DFT results

orthorhombic O₆Si₂Ti in C222, shear strain of +3% between the [001] and [100] directions by DFT (PBE) → computed smallest direct gap 4.136 eV
orthorhombic Al₂AsB₂P₃ in Amm2 by DFT (PBEsol) → computed smallest direct gap 0.427 eV
monoclinic Be₂CdO₄Zn in Pm, -1.5% [100] uniaxial strain by DFT (PBE) → computed smallest direct gap 1.542 eV
tetragonal GeO₃Sn in I4/m, at 0.5 GPa by RPBE → computed smallest direct gap 1.768 eV
rhombohedral LiNaNbO₆Ta in R3, (0001) in-plane biaxial strain of +3.6% by HSE06@PBE → computed smallest direct gap 4.880 eV
PbSi3C4 in P3m1, +0.75% uniaxial strain along [11-20] by r²SCAN0 → computed smallest direct gap 2.743 eV
cubic Cl₃Mg₃P in Pm3̄m by GW (G0W0 from PBE) → computed smallest direct gap 3.866 eV
alpha-B, +0.75% [11̄00] uniaxial strain by DFT-LDA → computed smallest direct gap 1.913 eV; vs experimental value: B (amorphous): smallest direct gap = 1.38 eV (film, from spectral dependence of imaginary permittivity, optical constants)
monoclinic GeO₈Si₃ in C2/m by HSE03 → computed smallest direct gap 5.294 eV
θ-Al2O3 in C2/m by HSE06 hybrid DFT → computed smallest direct gap 6.789 eV; vs experimental value: Al2O3 (α, corundum, R-3c): band gap = 8.75 eV
CaCO3 in P321 by HSE06@PBE → computed smallest direct gap 7.510 eV
TaNbSe2S2I4, sheet, +3% uniaxial strain in its plane, at right angles to a shortest lattice vector, other dimensions held by HSE06@PBE → computed smallest direct gap 2.245 eV
SbAlPAs in P3m1 by TPSS → computed smallest direct gap 0.675 eV
trigonal Pb₂S₃SeZn₂ in P3m1, in the Cd₂Zn₂S₃Se lattice by HSE06 hybrid DFT → computed smallest direct gap 1.721 eV
BiS₃Sb, two-dimensional structure, biaxial in-plane strain ε = +0.8% by HSE06@PBE → computed smallest direct gap 1.739 eV
BiInSe3, sheet, +3.6% uniaxial strain in its plane, at right angles to a shortest lattice vector by HSE06@PBE → computed smallest direct gap 1.306 eV